DFT results

## AcSnN in P2_1/c
r2SCAN+rVV10 results
ΔHf: -0.9 eV/atom

## Bi2MnGaO6 in C2/c
r2SCAN+U+rVV10 results
remark: the magnetic order is undecided
maximum magnetic moment on an individual atom: 3.34 Bohr magnetons
net magnetization: 0.39 T
ferromagnetic stabilization energy relative to the lowest competing magnetic order: 1 meV per magnetic atom